Calculated properties

formula, space group, system, theory, remark, result
Cd2Hg2SeTe3, No. 1, -, PET-OMat-S (machine-learned potential), -, formation energy per atom -0.3 eV atom⁻¹
PdNi2In, No. 123, (001) plane strained biaxially by +1%, r²SCAN, -, length of lattice vector a 3.883 Å; lattice parameter c 3.707 Å; crystal density 10.06 g cm⁻³; avg. NN distance r_NN 2.684 Å; shortest In–X distance (X in the first shell) 2.684 Å; distance from indium to the furthest atom in its first coordination sphere 2.745 Å
CS2, Pbcn, at 1 GPa, optB88-vdW, -, direction-averaged hole mass m_h (harmonic mean) 0.905 m₀
Ag2TaNbO6, No. 146, -, evGW@r2SCAN, -, calculated direct band gap 4.026 eV
Sr2ScAuO6, No. 225, pressurized to 9 GPa, mTASK, doubtful, direction-averaged hole mass m_h (harmonic mean) 2.116 m₀
TiCo7, No. 225, -, SevenNet-0 (machine-learned potential), -, mean atomic volume 11 Å^3/atom
Ba4CuAgSi6, No. 42, -, HSE06, -, calculated energy gap 0.0 eV
AlGaS2, Cm, on the lattice of AlGaSe2, HSE06+D3, -, calculated direct band gap 2.380 eV; direction-averaged hole mass m_h (harmonic mean) 0.905 m₀
Rb4In4As3P, No. 1, using the K4In4As3P cell parameters, r²SCAN, -, calculated energy gap 0.8 eV
YRhH6, No. 166, under uniaxial strain of -1% in the [0001] direction, HSE06, -, mean atomic volume 8 Å^3/atom
infinite-layer nickelate GdNiO2, -, -, HSEsol, -, largest local spin magnetic moment μ_spin 6.972 Bohr magnetons
B5P2AsSb2, No. 1, "P1 configuration, 56% heteroatomic pairs", AM05, -, m_e* 0.29 m₀
CsAsCl6, No. 166, -, PBEsol, -, m_e* 0.66 m₀
Ba2Cu2Cd2Te5, P1, -, r²SCAN, doubtful: it includes the strain energy of another functional's geometry, total-energy difference E − E(ordered C2/m) 40.18 meV atom⁻¹
TiW2CrN2, No. 99, -, HSE06, doubtful: it includes the strain energy of another functional's geometry, formation energy per atom -0.5 eV atom⁻¹
In7P5As2, I-4m2, +4.5% biaxial strain in the (100) plane, PBEsol, -, calculated energy gap 0.0 eV